Computed values

gas-phase dissociative ionization e⁻ + AlMe(NMe2)2 → AlMe(NMe2)⁺ + NMe2 + 2 e⁻ by B2GP-PLYP-D3(BJ)//ωB97X-D3(BJ) (remark: not checked against measurements) => thermochemical threshold energy at 0 K 10.11 eV